Computed values

At the r2SCAN meta-GGA level, the sulfur interstitial (S<sub>i</sub>) in V<sub>4</sub>C (space group I4<sub>1</sub>/amd, No. 141) (remark: with one C atom pushed out of its site, with the framework broken) shows a binding energy of one added S atom of 0.51 eV.

At the r2SCAN meta-GGA level, interstitial S in YSi3 (space group I4/mmm) (remark: with the framework broken) shows a binding energy of one added S atom of 0.00 eV.

According to r2SCAN meta-GGA, the sulfur interstitial (S<sub>i</sub>) in MgZr<sub>3</sub>O (space group Cmcm, No. 63) (remark: with one O atom pushed out of its site, with the framework broken) has a binding energy of one added S atom of 2.37 eV.

At the r2SCAN meta-GGA level, the sulfur interstitial (S<sub>i</sub>) in NiIr<sub>2</sub> (space group Immm, No. 71) shows a binding energy of one added S atom of -3.32 eV, a volume that one added S atom takes up of 15.4 Å³ and a change of the cell's net moment with one S atom added of 0.00 μB.